Simulation summary

We ran r2SCAN+rVV10 on tetragonal (P42/nmc) Hf0.5Zr0.5O2 with Ca on 3.12% of the cation sites and W on 3.12% of the cation sites (stress-free, one quasi-random Hf15Zr15CaWO64 cell) (remark: this method missed its lab check) and found that its relative energy with respect to the ferroelectric Pca2_1 phase is 34.6 meV per formula unit.
When monoclinic (P21/c) Hf0.75Zr0.25O2 with La on 6.25% of the cation sites and compensating vacancies on 1.56% of the O sites (stress-free, one quasi-random Hf23Zr7La2O63 cell) is calculated with LDA (remark: not checked against measurements), the relative energy with respect to the ferroelectric Pca2_1 phase is -18.3 meV per formula unit.
We ran r2SCAN+rVV10 on O-deficient, Ca-doped monoclinic Hf₀.₂₅Zr₀.₇₅O₂ (P21/c), 6.25% of cation sites holding Ca and 3.12% of O sites empty for charge neutrality (zero stress, one Zr₂₃Hf₇Ca₂O₆₂ special quasirandom structure (SQS)) (remark: not checked against measurements) and found that its relative energy with respect to the ferroelectric Pca2_1 phase is -25.7 meV per formula unit.
When t-phase Hf₀.₅Zr₀.₅O₂ (space group P42/nmc) with 12.5 cation% La and 6.25 cation% Mo (zero stress, one Hf₁₃Zr₁₃La₄Mo₂O₆₄ special quasirandom structure (SQS)) is calculated with r2SCAN (remark: the same calculation in r2SCAN+rVV10 missed its lab check; the tetragonal cell is distorted, and is tetragonal only on average), the relative energy with respect to the ferroelectric Pca2_1 phase is -22.7 meV per formula unit.